DFT results

PBEsol ΔSCF on r²SCAN geometries predicts that the Y$_\text{Zr}$–Al$_\text{Hf}$ center in HfZrO$_{4}$ in Pc (polar orthorhombic phase, Hf and Zr in alternate (001) planes, charge -2, atom: Al with 6 O at 1.86 to 2.11 Å, part of the defect) (remark: such values missed their lab check, which had only other elements) has an Al 2p binding energy minus that of aluminum substituting for hafnium in charge state -1 of -0.19 eV.
HISS predicts that C on O's site with added H near the interface of amorphous HfO2 on amorphous InGaZnO4 (1.0 Å into the amorphous InGaZnO4 from interface 2) (remark: one site in one model; the passivant doesn't stay bonded at the defect; includes a wider rearrangement of the stack; an unsure charge correction; not checked against measurements) has a detachment energy of hydrogen as a free atom when the Fermi level lies at the conduction band edge of amorphous InGaZnO$_{4}$ of 2.87 eV.
HSE06 on r²SCAN geometries gives an In atom (neighbours O at 2.11, 2.15, 2.18, 2.21 and 2.36 Å; H at 1.84 Å; nearest metal Ga at 3.14 Å; 1.84 Å from the defect) at an O vacancy with one H 3.6 Å away (charge -1; as H on metal; the missing O was bonded to 3 In; the metals nearest to the vacant site are Ga at 1.7 Å, In at 1.7 Å, In at 2.3 Å, In at 3.1 Å and In at 3.1 Å) in In-Ga-Zn oxide (amorphous, 3:1:1 metal atomic ratio) (remark: such values missed their lab check, which had only other elements; a learned potential made the glass; it may ionize in a larger cell; metals trap two of the electrons, and in HSE06 such forms are almost never as stable as charge +1) a C_Q (e²qQ/h) of ¹¹⁵In of 274 MHz and a η$_{Q}$ of 0.83.
LAK on r²SCAN geometries predicts that a Zn atom (bonded to 4 O; 3.32 Å from the defect) at an O vacancy (charge +2; the missing O was bonded to 1 In and 3 Zn; nearest metals Zn at 2.2 Å, In at 2.3 Å, Zn at 2.3 Å, Zn at 2.5 Å and Zn at 3.3 Å) in amorphous In-Zn-O with In:Zn = 1:5 (remark: such values missed their lab check; a learned potential made the glass) has a zinc-67 quadrupolar coupling C_Q of 20.2 MHz.
HSE gives N on O's site in monoclinic ZrO2 in P21/c (on the O site with 3 Zr neighbours at a mean 2.09 Å, net spin 1 μB at charge +2 and 0 μB at charge +1, in a metastable form at charge +2) (remark: one charge is never the lowest (negative U); the host also self-traps holes; such barriers missed their lab check, and real ones can be far lower) a ΔE$_{b}$ for hole capture, q = +1 (classical, from potential energy curves along the configuration coordinate) of 0.03 eV and an E$_{b}$ (Marcus), hole capture, q = +1 of 0.03 eV.
PBEsol ΔSCF on HSE06 geometries gives an O atom (bonded to 2 Si at 1.60 to 1.73 Å with an angle of 137°; 3.7 Å from the defect's centre; 0.2 Å into the amorphous SiO2 from the interface) at a regular Si-Si bond with added H (charge -1; 0.3 Å into the amorphous SiO2 from the interface) in a stack of SiO$_{2}$-on-silicon system with (001) substrate orientation (remark: atoms' shifts narrowly missed their lab check; one small model of the interface; the passivant doesn't stay bonded at the defect) an O 1s binding energy shift with respect to the same atom without the defect of -1.13 eV, an initial-state O 1s binding energy shift relative to the same atom in the defect-free structure of -0.90 eV and a final-state component of the O 1s CLS vs. the same atom in the defect-free cell of -0.23 eV.
LC-ωPBE-D3(BJ)/SMD//B3LYP-D4 gives the aqueous cleavage of the Si-Si bond of SiH(OH)-SiH2 in the ring SiH(OH)(SiH2)5 (a cluster model of amorphous silicon) by water (+3 explicit H2O, pure H2O, direct, no adduct) (remark: this method missed its lab check) a Gibbs energy of activation at 25 °C taken as the largest increase from the reactants or any preceding minimum of 106.7 kJ mol⁻¹ and a log10 of the Eyring rate constant per bond (s⁻¹) in pure water at 25 °C of -5.9.
r²SCAN+rVV10 with HSE06 band edges predicts that B$_\text{i}$ in Mg$_{3}$CdTe$_{4}$ in P$\bar{4}$3m (alloy with an ordered atomic arrangement) (remark: a lower state may be missing; such peaks were too low in GaN) has an emission peak energy for radiative hole capture in charge state 0 of 0.86 eV.
LAK on r²SCAN geometries predicts that a Zn atom (bonded to 4 O; 3.97 Å from the defect) at interstitial H (charge +1; as a hydroxyl; nearest metals Ga at 2.4 Å, Zn at 2.6 Å, Ga at 3.2 Å, Zn at 3.4 Å and Zn at 3.6 Å) in amorphous Ga-Zn-O with Ga:Zn = 1:1 (remark: such values missed their lab check; a learned potential made the glass; includes a lasting rearrangement of the glass) has a zinc-67 quadrupolar coupling C_Q of 21.4 MHz.
GGA-PBEsol predicts that CuAl$_{2}$ in I4/mcm (C16 phase, pure shear stress on the (110) plane in the [1$\bar{1}$1] direction) has a Cauchy shear stress at 18.8% shear strain of 6.85 GPa, a Cauchy shear stress at 21% shear strain of 6.65 GPa, a Cauchy shear stress at 24.5% shear strain of 6.68 GPa, a Cauchy shear stress at 28% shear strain of 6.71 GPa and a Cauchy shear stress at 31.5% shear strain of 6.47 GPa.
r²SCAN predicts that vanadium incorporated on the Si sublattice adjacent to B incorporated on the Si sublattice in 4H-SiC (most stable configuration of each charge state) (remark: not checked against measurements) has a lowest eigenvalue of the elastic dipole tensor in charge state -1, with the Fermi level at the VBM (positive for lattice expansion) of -5.3 eV, a P$_{2}$ (principal elastic dipole components ordered P$_{1}$ ≤ P$_{2}$ ≤ P$_{3}$, positive = expansive), q = -1, E$_{F}$ = E$_{VBM}$ of -4.0 eV and a largest principal elastic dipole component, q = -1, Fermi level referenced to and set at the VBM (positive sign for lattice dilation) of -2.0 eV.
GGA-PBEsol gives the band of the Mo-O stretch of O bonded to Mo (one mode per cell) at the reacting site after the step MoO2Cl2 → MoO2Cl* + Cl* on adsorbate-free β-Ga$_{2}$O$_{3}$(010) surface (1.4 nm² per periodic cell) (remark: not checked against measurements; other bonds also changed, which the equation doesn't show; the product may have lower forms) an infrared band strength per cell for out-of-plane polarisation of 56 km/mol.
LAK on r²SCAN geometries predicts that the P63mc phase of GaN incorporating 2.7×10²¹ F atoms per cm³ in place of 6.25% of its N atoms (neutral dopant array, unrelaxed cell (undoped r2SCAN lattice), site symmetry m, SOC off) (remark: not checked against measurements; another form is close in energy, and other methods may prefer it) has a calculated mean energy of the in-gap impurity band above the valence band maximum of 1.46 eV, a calculated bottom of the impurity band in the band gap, measured from the valence band maximum of 0.62 eV, a calculated upper edge of the in-gap impurity band relative to the VBM of 1.86 eV, a fractional occupancy f of the in-gap impurity band of 100 %, a degree of localisation on F of the impurity band in the gap of 11 % and a contribution of the atoms neighboring F to the in-gap impurity band of 45 %.
HSE predicts that a Ga vacancy near the interface between Al$_{2}$SiO$_{5}$ and GaN(0001) (3.5 Å into the GaN from interface 1 (Ga-face (0001) GaN against Al$_{2}$SiO$_{5}$), site bonded to 4 N) (remark: one site in one model) has a net spin moment of the cell at charge 0 of 3 Bohr magnetons, a shortest N···N separation across the vacancy, charge state 0 of 3.41 Å and a largest Hirshfeld-projected spin on any one atom, an N atom, charge state 0 of 0.77 Bohr magnetons.
harmonic transition-state theory on RPBE//rev-vdW-DF2 gives the reaction Co(CH2CHCH2)(CO)3* → Co(CH2CHCH2)(CO)2* + CO* on Si-terminated CoSi2(111) precovered with 2.7 N(CH3)2 per nm² (1.49 nm² cell) (remark: the path may rise further; only an estimate, as no saddle converged; may be too fast, as any rise to the separated fragments isn't counted; the reactant is unbound in this method, so this means little) a base-10 logarithm of the forward reaction rate constant in s⁻¹ at 200 °C of 0.8, a base-10 logarithm of the forward reaction rate constant in s⁻¹ at 300 °C of 2.5 and a base-10 logarithm of the forward reaction rate constant in s⁻¹ at 400 °C of 3.8.
rev-vdW-DF2 predicts that (CH₃)₂NNH₂* → CH₃N(CH₂)NH₂* + H* on Co(0001) (remark: not checked against measurements) has a Δ$_{r}$E for separately adsorbed species of -0.16 eV.